TaNbNiAl₅ in Pmm2 | DFT (PBEsol) (remark: without LO-TO splitting) | highest Γ-point phonon frequency: 390 cm^-1
FePt3Ni8 in P2/m | DFT (r2SCAN) | density of states N(E) averaged over approximately EF ± 0.4 eV: 0.974 states/eV per atom | spin polarization around the Fermi energy: -66.17 % | maximum spin magnetic moment on a single atom: 3.220 μB
Pd₂AgAuZn in Cmcm | vdW-DF-C09 (remark: doubtful: it includes the strain energy of another functional's geometry) | heat of formation: -0.30 eV per atom
WMo2CrC4 in Cm | hybrid DFT (HSE06) | density of states N(E) averaged over approximately EF ± 0.4 eV: 0.163 states/eV per atom
PtTl2F6 in P-3m1 | N12 | median energy of optical transitions: 6.581 eV
Ta₂CN in P4/mmm | MACE-MPA-0 (machine-learned potential) | relative total energy (P3m1 phase taken as zero): -327.3 meV/atom
Sr₂SnS₃ in C2/c | TASK (remark: doubtful) | hole effective mass (harmonic mean over directions): 0.620 m_0
In₃Al₃As₅Sb in P3m1 | PET-MAD-S 1.6 (machine-learned potential) | polycrystalline shear modulus in the Voigt-Reuss-Hill approximation: 29.58 GPa | Young's modulus E in the Hill approximation: 76.10 GPa | elastic stiffness coefficient c11: 101.2 GPa | elastic stiffness coefficient c12: 39.69 GPa | elastic stiffness coefficient c13: 33.35 GPa | elastic stiffness coefficient c33: 119.6 GPa
Mo₃S₄Se₂ in Cm | evGW0@PBEsol | calculated electronic band gap: 1.28 eV
Ir₃Co₄Rh in P4mm | DFT (PBEsol) | density of states N(E) averaged over approximately EF ± 0.2 eV: 1.265 states/eV per atom | spin polarization around the Fermi energy: -13.92 % | maximum spin magnetic moment on a single atom: 1.668 μB | element-resolved orbital moment for the most magnetic element: 0.060 μB
PbSnMg₂Se₄ in R3m | DFT (r2SCAN) | atomic volume: 24.4 Å3/atom
Na₂Li₂SeTe in P4mm | DFT (PBEsol) | heat of formation: -1.07 eV per atom
C2N2Te in Cmce | HSE06+BSE | median energy of optical transitions: 6.029 eV
UO₃ in P6/mmm | rVV10 (remark: doubtful) | average electron effective mass: 1.90 m_0
Ca₂TiSnO₆ in Fm3̄m | WC | calculated direct gap Eg,dir: 3.186 eV
MgGeAs2 in P-4m2 | DFT (r2SCAN) | bulk modulus B0: 60 GPa
Nb₅WCo₄ in P4/mmm, ε_[001] = -0.75%, uniaxial | SOGGA | density of states N(E) averaged over approximately EF ± 0.2 eV: 1.082 states/eV per atom | strain energy: 0.715 meV/atom | uniaxial stress σ (positive in tension): -1.963 GPa
Nb₂Au in I4/mcm | DFT (r2SCAN) | average nearest-neighbor distance: 2.649 Å | lattice parameter along the a axis: 6.493 Å | mean distance between the gold site and the 10 closest atoms: 2.771 Å
Mo3Co2Cu3 in P-62m | MACE-MPA-0 (machine-learned potential) | bulk modulus B0: 168 GPa
Si₆CSn₄Ge in P1, -1% isotropic strain within the (010) plane | DFT (PBEsol) | calculated electronic band gap: 0.00 eV
Nb₂TaIrO₈ in Imm2 | PBEsol+DMFT | largest screened d-shell local moment in the paramagnetic phase: 0.182 μB | largest unscreened (instantaneous) d-shell local moment: 1.418 μB | quasiparticle mass renormalization: 1.120
Ca₂Ti₂SnO₈ in C2/m | DFT (PBEsol) | lowest ω_opt(Γ) (< 0 if imaginary): 62.23 cm^-1 | average high-frequency dielectric constant: 4.402 | directionally averaged long-wavelength refractive index: 2.098
C₄H₃N₃ in Pc, ε_[001] = +3%, uniaxial | DFT-LDA | hole effective mass (harmonic mean over directions): 4.389 m_0 | strain energy: 1.912 meV/atom | uniaxial stress σ (positive in tension): 1.974 GPa
Ti5Mo3 in P4/mmm, -0.75% uniaxial strain along [001] | DFT (r2SCAN) | lattice parameter along the a axis: 3.231 Å | lattice parameter c: 12.44 Å | crystal density: 6.740 g/cc | average nearest-neighbor distance: 2.683 Å | shortest Ti nearest-neighbour distance: 2.646 Å | maximum distance from Ti to its first-shell neighbors: 3.285 Å